crystal & case & method & remark & result \\
\hline
reaction HfCp(NH)Cl3* → HfCp(NH)Cl2* + Cl* on Hf/N-terminated HfN(100) & - & harmonic transition-state theory on RPBE//rev-vdW-DF2 & the saddle has no imaginary mode on a rigid slab & log10 of the forward rate constant in s⁻¹ at 200 °C 6.2; log10 of the forward rate constant in s⁻¹ at 300 °C 7.3; log10 of the forward rate constant in s⁻¹ at 400 °C 8.1; log10 of the site-normalized backward rate constant in s⁻¹ at unit coverages, 300 °C 8.7 \\
reaction chd* → cyclo[CH2CHCHCHCHCH]* + H* on Mo/Si-terminated tetragonal MoSi2(110) & chd: 1,3-cyclohexadiene & harmonic transition-state theory on RPBE//rev-vdW-DF2 & the barrier may be too low, as DFT didn't follow the whole path & log10 of the forward rate constant in s⁻¹ at 200 °C 4.1; log10 of the forward rate constant in s⁻¹ at 300 °C 5.7; log10 of the forward rate constant in s⁻¹ at 400 °C 6.9; log10 of the site-normalized backward rate constant in s⁻¹ at unit coverages, 300 °C 8.3; log10 of the reactive sticking probability at 300 °C -10.0 \\